DFT results

compound & space group & functional & result \\
\hline
triclinic K3GeO3(NH2) & P-1, triclinic & DFT-r2SCAN & average QTAIM atomic volume of K 19.7 Å³; average QTAIM atomic volume of Ge 8.5 Å³; average QTAIM atomic volume of O 18.0 Å³; average QTAIM atomic volume of N 18.8 Å³; average QTAIM atomic volume of H 3.4 Å³ \\
monoclinic Sr2PtBi2 & C2/m, monoclinic & r2SCAN+rVV10 & average QTAIM atomic volume of Sr 20.8 Å³; average QTAIM atomic volume of Pt 30.9 Å³; average QTAIM atomic volume of Bi 38.8 Å³ \\
tetragonal PaBr4F & I4/m, tetragonal & r2SCAN+rVV10 & average QTAIM atomic volume of Pa 18.4 Å³; average QTAIM atomic volume of Br 40.1 Å³; average QTAIM atomic volume of F 16.2 Å³ \\
L12 Pt3Pb & Pm-3m & DFT-r2SCAN & average QTAIM atomic volume of Pt 17.6 Å³; average QTAIM atomic volume of Pb 15.8 Å³ \\
orthorhombic La3Mg & Imm2, orthorhombic & DFT-r2SCAN & average QTAIM atomic volume of La 35.6 Å³; average QTAIM atomic volume of Mg 30.1 Å³ \\
orthorhombic NaTl2CaBr5 & Cmc21, orthorhombic & r2SCAN+rVV10 & average QTAIM atomic volume of Na 9.8 Å³; average QTAIM atomic volume of Tl 32.1 Å³; average QTAIM atomic volume of Ca 13.9 Å³; average QTAIM atomic volume of Br 39.8 Å³ \\
tetragonal Ta2RhCu & P4mm, tetragonal & DFT-r2SCAN & average QTAIM atomic volume of Ta 15.5 Å³; average QTAIM atomic volume of Rh 17.5 Å³; average QTAIM atomic volume of Cu 13.1 Å³ \\
cubic Cs2NaAmBr6 & Fm-3m, cubic & r2SCAN+rVV10 & average QTAIM atomic volume of Cs 41.8 Å³; average QTAIM atomic volume of Na 8.8 Å³; average QTAIM atomic volume of Am 20.1 Å³; average QTAIM atomic volume of Br 41.7 Å³ \\
monoclinic Ca3La2Ge4 & P21/c, monoclinic & DFT-r2SCAN & average QTAIM atomic volume of Ca 14.8 Å³; average QTAIM atomic volume of La 26.0 Å³; average QTAIM atomic volume of Ge 35.9 Å³ \\
cubic Fr2AgCmCl6 & Fm-3m, cubic & r2SCAN+rVV10 & average QTAIM atomic volume of Fr 42.7 Å³; average QTAIM atomic volume of Ag 18.6 Å³; average QTAIM atomic volume of Cm 18.7 Å³; average QTAIM atomic volume of Cl 31.7 Å³ \\
monoclinic NiIr2Ge4 & C2/m, monoclinic & DFT-r2SCAN & average QTAIM atomic volume of Ni 12.1 Å³; average QTAIM atomic volume of Ir 19.8 Å³; average QTAIM atomic volume of Ge 16.1 Å³ \\
monoclinic Au2TiTe3 & C2/m, monoclinic & r2SCAN+rVV10 & average QTAIM atomic volume of Au 23.8 Å³; average QTAIM atomic volume of Ti 11.2 Å³; average QTAIM atomic volume of Te 31.4 Å³ \\
monoclinic Si2O3(OH)2 & C2, monoclinic & r2SCAN+rVV10 & average QTAIM atomic volume of H 1.4 Å³; average QTAIM atomic volume of Si 2.7 Å³; average QTAIM atomic volume of O 19.1 Å³ \\
Re2Al & I4/mmm & DFT-r2SCAN & average QTAIM atomic volume of Re 18.9 Å³; average QTAIM atomic volume of Al 4.9 Å³ \\
triclinic Cr4O7 & P-1, triclinic & r2SCAN+U & average QTAIM atomic volume of Cr 7.2 Å³; average QTAIM atomic volume of O 11.2 Å³ \\
Na2YMnSe4 & P2/m & DFT-r2SCAN & average QTAIM atomic volume of Na 9.6 Å³; average QTAIM atomic volume of Y 14.7 Å³; average QTAIM atomic volume of Mn 12.2 Å³; average QTAIM atomic volume of Se 35.8 Å³ \\
orthorhombic CuMg14CoO16 & Pmmm, orthorhombic & r2SCAN+U & average QTAIM atomic volume of Cu 8.8 Å³; average QTAIM atomic volume of Mg 4.5 Å³; average QTAIM atomic volume of Co 8.9 Å³; average QTAIM atomic volume of O 13.6 Å³ \\
triclinic C8H10BLiO10 & P-1, triclinic & r2SCAN+rVV10 & average QTAIM atomic volume of Li 3.1 Å³; average QTAIM atomic volume of H 7.0 Å³; average QTAIM atomic volume of B 1.2 Å³; average QTAIM atomic volume of C 6.5 Å³; average QTAIM atomic volume of O 15.7 Å³ \\
anyuiite (AuPb2) & - & DFT-r2SCAN & average QTAIM atomic volume of Au 23.4 Å³; average QTAIM atomic volume of Pb 27.6 Å³ \\
triclinic C22H34I6N2Pd2 & P-1, triclinic & r2SCAN+rVV10 & average QTAIM atomic volume of N 10.8 Å³; average QTAIM atomic volume of H 6.6 Å³; average QTAIM atomic volume of Pd 21.4 Å³; average QTAIM atomic volume of C 9.4 Å³; average QTAIM atomic volume of I 45.2 Å³ \\
monoclinic Ba2Ho(BO3)2Cl & P21/m, monoclinic & DFT-r2SCAN & average QTAIM atomic volume of Ba 24.9 Å³; average QTAIM atomic volume of Ho 12.7 Å³; average QTAIM atomic volume of B 1.7 Å³; average QTAIM atomic volume of O 15.4 Å³; average QTAIM atomic volume of Cl 32.5 Å³ \\
Ta4CoGe & P4/mcc & DFT-r2SCAN & average QTAIM atomic volume of Ta 16.3 Å³; average QTAIM atomic volume of Co 14.1 Å³; average QTAIM atomic volume of Ge 17.6 Å³ \\
monoclinic C10H8F6N8O & Cc, monoclinic & r2SCAN+rVV10 & average QTAIM atomic volume of C 6.4 Å³; average QTAIM atomic volume of H 4.4 Å³; average QTAIM atomic volume of O 17.3 Å³; average QTAIM atomic volume of N 14.1 Å³; average QTAIM atomic volume of F 15.1 Å³ \\
NaSr2AcS4 & P2/m & r2SCAN+rVV10 & average QTAIM atomic volume of Na 9.9 Å³; average QTAIM atomic volume of Sr 18.8 Å³; average QTAIM atomic volume of Ac 24.7 Å³; average QTAIM atomic volume of S 36.2 Å³ \\
orthorhombic LiSr4Ag3 & Pmm2, orthorhombic & DFT-r2SCAN & average QTAIM atomic volume of Li 4.6 Å³; average QTAIM atomic volume of Sr 25.9 Å³; average QTAIM atomic volume of Ag 47.8 Å³ \\
Ti3Fe5As4 & Pm & DFT-r2SCAN & average QTAIM atomic volume of Ti 10.4 Å³; average QTAIM atomic volume of Fe 12.2 Å³; average QTAIM atomic volume of As 19.1 Å³ \\
orthorhombic Ta2Sb2S7 & Imm2, orthorhombic & r2SCAN+rVV10 & average QTAIM atomic volume of Ta 12.7 Å³; average QTAIM atomic volume of Sb 27.3 Å³; average QTAIM atomic volume of S 24.1 Å³ \\
orthorhombic MgAlB4 & Pbam, orthorhombic & DFT-r2SCAN & average QTAIM atomic volume of Mg 5.2 Å³; average QTAIM atomic volume of Al 4.1 Å³; average QTAIM atomic volume of B 11.6 Å³ \\
tetragonal KMnP & P4/nmm, tetragonal & DFT-r2SCAN & average QTAIM atomic volume of K 22.2 Å³; average QTAIM atomic volume of Mn 13.6 Å³; average QTAIM atomic volume of P 32.5 Å³ \\
AgAuTe & C2/m & r2SCAN+rVV10 & average QTAIM atomic volume of Ag 19.0 Å³; average QTAIM atomic volume of Au 23.7 Å³; average QTAIM atomic volume of Te 29.8 Å³ \\
orthorhombic Cu5Zn3 & Cmmm, orthorhombic & DFT-r2SCAN & average QTAIM atomic volume of Cu 12.3 Å³; average QTAIM atomic volume of Zn 12.0 Å³ \\
K3BeH5 & I4/mcm & DFT-r2SCAN & average QTAIM atomic volume of K 21.6 Å³; average QTAIM atomic volume of Be 2.3 Å³; average QTAIM atomic volume of H 15.1 Å³ \\